Calculated properties

At the r²SCAN ΔSCF level, an O atom (neighbours Ga at 1.86 Å (which has 4 O), Ga at 1.89 Å (3 O), In at 2.13 Å (6 O); 2.42 Å from the defect) at an O vacancy holding one H (charge -1; as H on metal; the missing O was bonded to 1 In and 2 Ga; nearest metals Ga at 1.4 Å, Ga at 1.6 Å, In at 2.4 Å, Ga at 2.9 Å and Ga at 3.4 Å) in amorphous In-Ga oxide (In:Ga = 1:5) (remark: not checked against measurements; a learned potential made the glass; metals trap two of the electrons, and in HSE06 such forms are almost never as stable as charge +1; without the cell's charged background, about 0.2 eV higher per unit of positive charge) shows a ΔBE(O 1s) relative to the O mean in the defect-free film of -0.72 eV. According to DFT-PBEsol, GaN (wurtzite), Lu content 33.3% of cation sites ((0001) film with εxx = εyy = -1% in the film plane, one Ga32Lu16N48 SQS supercell, all dipoles reversed together via the layered hexagonal structure) (remark: not checked against measurements) has an energy barrier for polarization reversal of 375.4 meV per formula unit, a total energy change on polarization reversal with the dopant configuration frozen of 1.6 meV per formula unit and a spontaneous polarization Ps (half the switched charge along c) of 116.8 μC/cm². According to DFT-r2SCAN, Zr interstitial in a-Ta4N (relaxed from the largest voids, site-averaged) (remark: a learned potential made the glass) has a QB(Zr) at the TS of the lowest-Ea hop of 1.00 e, an atomic volume of Zr from Bader analysis, saddle point of the easiest hop of 15.2 Å^3, a Zr magmom at the transition state of the easiest hop of 0 Bohr magnetons and a shortest interatomic distance to Zr at the saddle point of the minimum-barrier jump of 2.31 Å. At the r²SCAN + harmonic transition-state theory level, a regular Si-O bond near the interface of HfO2/SiO2 on a Si0.75Ge0.25(001) layer strained to Si (0.5 Å into the amorphous SiO2 from interface 1, the upper (001) face of Si0.75Ge0.25 against SiO2, total charge 0, reaction: Si-O + HCl → Si-Cl + H-O) (remark: one path at one site in one model; only H's modes are counted, with one too many at the saddle; no tunnelling; not checked against measurements) shows a kf,H/kf,D at 125 °C of 0.8, a kf,H/kf,D at 400 °C of 0.9, a kH/kD for the reverse reaction at 125 °C of 1.5 and a kH/kD for the reverse reaction at 400 °C of 1.3. At the HISS level, the vacancy complexed with a substitutional oxygen dopant in diamond (C) (μ_tot(q = 0) = 2 μB, μ_tot(q = -1) = 3 μB) (remark: the spin is unsure; such values missed their lab check) shows a vertical luminescence energy for conduction-band electron capture, initial defect charge 0 of 0.96 eV, a vertical absorption energy for exciting an electron from the defect at charge -1 to the conduction band of 3.89 eV, a classical (Franck-Condon) emission energy for radiative hole capture at charge -1 of 2.13 eV and a vertical photoionisation energy for hole release from charge state 0 of 5.06 eV. According to r²SCAN+rVV10 on rescaled rev-vdW-DF2 geometries, a single indium solute atom on a substitutional site 2.5 Å below the (111) surface of molybdenum (remark: the same calculation in rev-vdW-DF2 missed its lab check on pure metals) has a substitution energy E_sub with InH3 gas minus 3/2 H2 as the In reservoir and solid Mo as the Mo reservoir of -0.59 eV and an energy change on moving the impurity to this site from an equivalent site 5.2 Å below the surface of 0.10 eV. At the DFT-r2SCAN level, the recoil ejection of Br from the surface of initially bare amorphous InGaZnO4, then with 6.0 HBr per nm² added (bromine at the very top of the slab, attached through 1 Br–Zn bond, recoiling perpendicularly outward, 0 K, 1.16 nm² cell) (remark: a learned potential made the glass) shows a pre-recoil Br–Zn bond distance between the kicked species and the surface of 2.30 Å, an initial Bader charge of the Br recoil atom of -0.56 e and an average Bader charge on the bonded Zn neighbours prior to recoil of 1.06 e. At the optB88-vdW//rev-vdW-DF2 level, the dissociation of adsorbed CH3I into adsorbed CH3 and I on Mo/Si-terminated tetragonal MoSi2(110) (remark: not checked against measurements) shows a reaction energy at infinite separation of the adsorbed species of -0.99 eV.